formula, space group, lab value, theory, theoretical VBM–CBM gap [eV]
SrBi2Ta2O9, "I4/mmm, tetragonal", SrBi2Ta2O9 (Cmc21): band gap 3.94 eV (photoconductivity), HSE06 hybrid DFT, 3.59
LiScO2, I41/amd, -, HSE06 hybrid DFT, 5.82
Ag16PtSn7Se16S8, "Pm, monoclinic", -, HSE06 hybrid DFT, 0.53
Y2GaP, Cmcm, -, r2SCAN meta-GGA, 0.00